1. Ir [C2/m]: r2SCAN theoretical density 21.87 g cm⁻³, decomposition energy ΔE$_d$ (compound minus competing phases) 73 meV atom⁻¹, cohesive energy 7.05 eV atom⁻¹, DOS(E$_F$) 0.90 per eV per atom [observed: Ir (Fm-3m): cohesive energy 6.93 eV per atom (sublimation energy); Ir (fcc, Fm-3m): density 22420 kg/m³ (290 K)]
2. O$_{43}$Ti$_{17}$Y$_6$ [F$\bar{4}$3m, cubic]: r2SCAN theoretical density 4.08 g cm⁻³, decomposition energy ΔE$_d$ (compound minus competing phases) 69 meV atom⁻¹, cohesive energy 6.85 eV atom⁻¹
3. Cu$_2$Si$_2$Sr [I4/mmm, tetragonal]: r2SCANh theoretical density 5.21 g cm⁻³, decomposition energy ΔE$_d$ (compound minus competing phases) 31 meV atom⁻¹
4. AsLa$_6$S$_5$ [C2/m, monoclinic]: r2SCAN theoretical density 5.64 g cm⁻³, decomposition energy ΔE$_d$ (compound minus competing phases) 1 meV atom⁻¹, cohesive energy 5.78 eV atom⁻¹, DOS(E$_F$) 0.49 per eV per atom